| formula | symmetry | case | method | remark | result |
|---|---|---|---|---|---|
| Al5PtTi2 | P2 | - | r2SCAN | - | electronic density of states near the Fermi level (within about 0.2 eV) 0.521 states/eV per atom |
| CeRu2Si2 | I4/mmm | -0.5% biaxial strain in the (001) plane | RPBE | doubtful | electronic density of states near the Fermi level (within about 0.2 eV) 1.131 states/eV per atom |
| PtMoS4 | - | atomically thin sheet | WC | - | electronic density of states near the Fermi level (within about 0.2 eV) 0.506 states/eV per atom |
| GeSe | - | atomically thin sheet | HSE06 | - | calculated lowest direct band-gap energy E_dir 1.265 eV |